Calculated properties

r2SCAN gives a (10-1)-oriented Pu3Si2 surface (space group P21/c) (Pu-terminated, with Pu and 2 Si beneath) a moment within spheres of topmost atoms (Pu) of 5.07 μB.